Simulation summary

r2SCAN+rVV10 predicts that 1T-RhTe2 in P-3m1 has a mismatch between the occupied Rh d states and those of Cu of 0.54 eV.